At the PET-MAD-S 1.6 (machine-learned potential) level, Ba$_2$SrMg in P4/mmm, no. 123 shows a C44 of 10.26 GPa, a polycrystalline Poisson's ratio ν (Hill average) of 0.210, a longitudinal sound velocity v$_l$ (polycrystalline) of 2.530 km s⁻¹, a transverse sound velocity v$_t$ of the polycrystalline aggregate of 1.533 km s⁻¹ and a Debye temperature derived from elastic moduli of 135.4 K. At the MACE-MPA-0 (machine-learned potential) level, Y$_2$PtNi in P4/mmm, no. 123 shows a C44 of 26.23 GPa, a polycrystalline Poisson's ratio ν (Hill average) of 0.352, a longitudinal sound velocity v$_l$ (polycrystalline) of 3.846 km s⁻¹, a transverse sound velocity v$_t$ of the polycrystalline aggregate of 1.839 km s⁻¹ and a Debye temperature derived from elastic moduli of 224.6 K. According to MACE-MPA-0 (machine-learned potential), PbBi$_2$TiO$_6$ in R3, no. 146 has a C44 of 12.42 GPa, a polycrystalline Poisson's ratio ν (Hill average) of 0.447, a longitudinal sound velocity v$_l$ (polycrystalline) of 3.008 km s⁻¹, a transverse sound velocity v$_t$ of the polycrystalline aggregate of 0.929 km s⁻¹ and a Debye temperature derived from elastic moduli of 125.5 K. According to PET-OMAD-S (machine-learned potential), ZnP$_2$ (zinc diphosphide) in I4$_1$22, no. 98 has a C44 of 56.72 GPa and a polycrystalline Poisson's ratio ν (Hill average) of 0.246. According to LDA, Hg$_2$ZnSe$_2$Te in I$\bar{4}$m2, no. 119 has a C44 of 22.81 GPa, a polycrystalline Poisson's ratio ν (Hill average) of 0.363, a longitudinal sound velocity v$_l$ (polycrystalline) of 3.244 km s⁻¹, a transverse sound velocity v$_t$ of the polycrystalline aggregate of 1.503 km s⁻¹ and a Debye temperature derived from elastic moduli of 167.4 K. At the PBEsol level, GaAsO$_3$ in R3m, no. 160 shows a C44 of 8.88 GPa. According to PET-OMAD-S+D3(BJ) (machine-learned potential), BeCdHg$_2$Te$_4$ in P$\bar{4}$2m, no. 111 has a C44 of 20.99 GPa, a polycrystalline Poisson's ratio ν (Hill average) of 0.363, a longitudinal sound velocity v$_l$ (polycrystalline) of 3.109 km s⁻¹, a transverse sound velocity v$_t$ of the polycrystalline aggregate of 1.442 km s⁻¹ and a Debye temperature derived from elastic moduli of 156.1 K. At the PET-OMat-S (machine-learned potential) level, Nb$_6$WZn in I4/mmm, no. 139 shows a C44 of 22.95 GPa, a polycrystalline Poisson's ratio ν (Hill average) of 0.416, a longitudinal sound velocity v$_l$ (polycrystalline) of 4.694 km s⁻¹, a transverse sound velocity v$_t$ of the polycrystalline aggregate of 1.777 km s⁻¹ and a Debye temperature derived from elastic moduli of 230.5 K. At the SevenNet-0 (machine-learned potential) level, Mg$_3$PdGa$_2$Al$_3$ in P$\bar{6}$2m, no. 189 shows a C44 of 13.00 GPa, a polycrystalline Poisson's ratio ν (Hill average) of 0.405, a longitudinal sound velocity v$_l$ (polycrystalline) of 4.644 km s⁻¹, a transverse sound velocity v$_t$ of the polycrystalline aggregate of 1.854 km s⁻¹ and a Debye temperature derived from elastic moduli of 236.6 K. According to vdW-DF-C09, LuSeCl in F$\bar{4}$3m, no. 216 has a C44 of 5.19 GPa and a polycrystalline Poisson's ratio ν (Hill average) of 0.378. According to PBEsol, RbBiIn$_2$I$_6$ in R3, no. 146 has a C44 of 4.55 GPa. At the PET-OMAD-S (machine-learned potential) level, RbCdInBr$_6$ in P312, no. 149 shows a C44 of 4.50 GPa, a polycrystalline Poisson's ratio ν (Hill average) of 0.320, a longitudinal sound velocity v$_l$ (polycrystalline) of 2.050 km s⁻¹, a transverse sound velocity v$_t$ of the polycrystalline aggregate of 1.055 km s⁻¹ and a Debye temperature derived from elastic moduli of 106.2 K. At the PET-OMat-S (machine-learned potential) level, Fe$_5$In in P$\bar{3}$m1, no. 164 shows a C44 of 51.26 GPa, a polycrystalline Poisson's ratio ν (Hill average) of 0.326, a longitudinal sound velocity v$_l$ (polycrystalline) of 4.791 km s⁻¹, a transverse sound velocity v$_t$ of the polycrystalline aggregate of 2.437 km s⁻¹ and a Debye temperature derived from elastic moduli of 345.1 K. At the PET-OMat-S (machine-learned potential) level, CaZrBi$_2$ in R$\bar{3}$m, no. 166 shows a C44 of 37.72 GPa, a polycrystalline Poisson's ratio ν (Hill average) of 0.319, a longitudinal sound velocity v$_l$ (polycrystalline) of 3.135 km s⁻¹, a transverse sound velocity v$_t$ of the polycrystalline aggregate of 1.618 km s⁻¹ and a Debye temperature derived from elastic moduli of 172.9 K. According to PBEsol, AgCuHgGeSe$_4$ in I$\bar{4}$, no. 82 has a C44 of 26.75 GPa, a polycrystalline Poisson's ratio ν (Hill average) of 0.362, a longitudinal sound velocity v$_l$ (polycrystalline) of 3.629 km s⁻¹, a transverse sound velocity v$_t$ of the polycrystalline aggregate of 1.686 km s⁻¹ and a Debye temperature derived from elastic moduli of 195.4 K. According to MACE-MPA-0 (machine-learned potential), SrZnOTe in P6$_3$mc, no. 186 has a C44 of 15.63 GPa, a polycrystalline Poisson's ratio ν (Hill average) of 0.291, a longitudinal sound velocity v$_l$ (polycrystalline) of 3.680 km s⁻¹, a transverse sound velocity v$_t$ of the polycrystalline aggregate of 1.996 km s⁻¹ and a Debye temperature derived from elastic moduli of 229.9 K.